First-principles data

PBEsol gives IrCuAl$_{4}$ (No. 97) (remark: without LO-TO splitting) a maximum zone-center phonon frequency (no LO-TO splitting) of 347 1/cm.